Calculated properties

According to r²SCAN, the (0001) Cu₃In(BO₃)₂ surface (space group R3̄) has a γ_surf of 0.82 J/m².
At the r²SCAN level, the (211) ZrMnFe surface (space group Imma) shows a γ_surf of 2.10 J/m².